Simulation summary

## ordered CuAlSe1.5S0.5 (C2), N_S center
r2SCAN with HSE06 band edges results
remark: further charges may be stable
number of unpaired electrons (q = 0): 1
number of unpaired electrons (q = -1): 0.00

## inverse perovskite Ti3InN, V_Ti^{0} center, Ti-rich
r2SCAN meta-GGA results
formation enthalpy: 1.43 eV

## Sr3TeS2 (Immm), F on S's site
HSE06 hybrid DFT results
(1+/0) donor level above the valence band: 2.61 eV
donor ionization energy (1+/0): 0.04 eV

## CaAs (P-62m), Sn_As center, site 4h at 1/3 2/3 0.22
HSE06 hybrid DFT results
remark: further charges may be stable
(1+/0) donor level above the valence band: 0.12 eV
donor ionization energy (1+/0): 0.27 eV

## strontium lanthanum gallate (I4mm), Pr_La center, in the growth that favours it most
r2SCAN with HSE06 band edges results
remark: further charges may be stable
formation energy at the VBM for charge state 0: -0.07 eV

## Ga2AlSb3 (I-4m2), Sb_i center, in the growth that favours it most
r2SCAN+rVV10 with HSE06 band edges results
formation energy at the VBM for charge state +1: 3.26 eV
formation energy at the VBM for charge state 0: 3.27 eV
formation energy at the VBM for charge state -1: 4.04 eV
formation energy at the VBM for charge state -2: 5.34 eV
formation energy at the VBM for charge state -3: 6.58 eV

## disilicon dinitride oxide (Cmc21), Li hopping between interstitial positions, orthorhombic, q=+1
HSE06 hybrid DFT results
barrier to migration in the [0 0 1] direction: 0.11 eV

## AgBiFe2O6(O2) (P1), (111) slab, terminated by a half layer of O over O, from the bulk band edges
HSE06 hybrid DFT results
conduction band minimum below the vacuum level: 5.75 eV

## hafnium(IV) iodide (C2/c), Ta_Hf center, in the growth that favours it most
r2SCAN+rVV10 with HSE06 band edges results
E_form (E_F at midgap): 2.00 eV

## Mg2GeSe4 (Pnma), Ge_Mg center, site 4a at 0 0 0
r2SCAN with HSE06 band edges results
remark: further charges may be stable
zero-phonon energy for electron capture at a centre of charge +1: 1.56 eV
structural relaxation energy after a defect of charge +1 captures an electron: 0.33 eV
mean phonon energy of the q → q − 1 electron-capture transition with q = +1: 24 meV
lower bound to the Huang-Rhys S factor for electron capture at a centre in charge state +1: 14.0
classical energy barrier to non-radiative electron capture by the defect in charge state +1: 1.12 eV
emission peak energy for radiative electron capture in charge state +1: 1.23 eV

## MoSe1.5Te0.5 (P63/mmc), random substitutional alloy
r2SCAN+rVV10 results
atomic volume: 22.1 A^3/atom

## Ba3SrNb2O9 (P63/m), (0001) slab, terminated by a half layer of Sr over 3 O, from the bulk band edges
HSE06 hybrid DFT results
E_vac − E_VBM: 4.33 eV

## Ir3Ge7 (Im-3m), Ge/Ir site exchange, charge: 0
r2SCAN meta-GGA results
formation energy of a close antisite pair: 3.03 eV

## CaNi0.5Fe0.5Si2O6 (C2/c), random substitutional alloy
r2SCAN+U results
atomic volume: 11.1 A^3/atom

## palladium(II) sulfate (C2/c), (110) slab, terminated by a half layer of Pd over 2 O, from the bulk band edges
r2SCAN meta-GGA results
conduction band minimum below the vacuum level: 5.51 eV

## Mg8B5N10I (Imma), Be_B center, site 8h at 0 0.11 0.1
r2SCAN with HSE06 band edges results
remark: further charges may be stable
acceptor ionization energy (0/1-): 1.48 eV
(0/1-) acceptor level below the conduction band: 2.45 eV

## LaPdAs (P63/mmc), (0001) slab, terminated by a half layer of La over PdAs
r2SCAN meta-GGA results
change in distance of the outermost La atoms from the slab midplane on relaxation: -0.38 Å

## ordered SnTe0.2Se0.8 (C2/m), (010) slab, terminated by Sn5TeSe4 over Sn5TeSe4
r2SCAN+rVV10 results
surface energy σ: 0.50 J m-2

## CaAu4Si2 (Cmmm), (110) slab, terminated by a half layer of Ca over Au
r2SCAN meta-GGA results
change in distance of the outermost Ca atoms from the slab midplane on relaxation: -0.20 Å

## ordered Mg0.5Zn0.5Se (Cm), H_i center
DD-RSH-CAM results
(1+/1-) transition level above the valence band: 2.19 eV
(1+/1-) transition level below the conduction band: 1.59 eV

## La3Mo4O16F (P-1), S_F center
HSE06 hybrid DFT results
remark: further charges may be stable
(3+/1+) transition level above the valence band: 2.73 eV
(3+/1+) transition level below the conduction band: 2.36 eV
(1+/1-) transition level above the valence band: 3.20 eV
(1+/1-) transition level below the conduction band: 1.89 eV

## CaHg3Br8 (R-3m)
r2SCAN+rVV10 results
layer thickness d (between outermost atomic centres): 3.24 Å
relaxation strain of the exfoliated layer: -0.2 %
layer-to-layer distance in the crystal: 6.31 Å
closest interlayer contact distance: 3.85 Å

## Ca2Ti3O8 (C2/m), O_i center
r2SCAN with HSE06 band edges results
remark: further charges may be stable
zero-phonon energy for electron capture at a centre of charge -1: 2.34 eV
structural relaxation energy after a defect of charge -1 captures an electron: 1.47 eV
mean phonon energy of the q → q − 1 electron-capture transition with q = -1: 68 meV
lower bound to the Huang-Rhys S factor for electron capture at a centre in charge state -1: 21.5
classical energy barrier to non-radiative electron capture by the defect in charge state -1: 0.13 eV
emission peak energy for radiative electron capture in charge state -1: 0.87 eV

## YCo9Si2 (I41/amd), neutral Y vacancy, Y-rich
r2SCAN meta-GGA results
E_f (unrelaxed): 5.14 eV
change in net magnetic moment: 1.5 Bohr magnetons